{"formula": "InSc5Hf3", "sg": "Imm2", "xc": "r²SCAN+SOC", "D(E) averaged from about 0.4 eV below to about 0.4 eV above E_F [states/eV per atom]": 1.311}
{"formula": "HgSn3Pb2S6", "sg": "Cm", "xc": "rVV10", "remark": "doubtful", "harmonic average of the effective mass of holes over crystal directions [m0]": 0.603}
{"formula": "CsBe4P3", "sg": "P4/mmm", "case": "+1% uniaxial strain along [100]", "xc": "DD-r²SCANH", "calculated E_g^dir [eV]": 1.740}
{"formula": "YNa2SbS4", "sg": "P2/m", "xc": "DFT (LDA)", "calculated E_g^dir [eV]": 1.619}
{"formula": "BaLa2Fe", "sg": "R3m", "xc": "MACE-MPA-0 (machine-learned potential)", "lowest zone-centre optic mode frequency (negative when imaginary) [cm-1]": -32.39}
{"formula": "CuAg", "sg": "P-6m2", "xc": "DFT-PBEsol", "lowest zone-centre optic mode frequency (negative when imaginary) [cm-1]": 95.28, "phonon resistivity ρ_ph perpendicular to c at T = 300 K [μΩ·cm]": 3.377, "phonon contribution to the c-axis resistivity at 300 K [μΩ·cm]": 3.283, "electron-phonon coupling strength λ": 0.217, "electron MFP at 300 K [nm]": 24.50}
{"formula": "AuRb2F", "sg": "Cmcm", "xc": "DFT (r2SCAN)", "remark": "without LO-TO splitting", "maximum zone-center phonon frequency (no LO-TO splitting) [cm-1]": 238}
{"formula": "PdBaGe3", "sg": "Fmm2", "xc": "DFT (LDA)", "D(E) averaged from about 0.4 eV below to about 0.4 eV above E_F [states/eV per atom]": 0.331}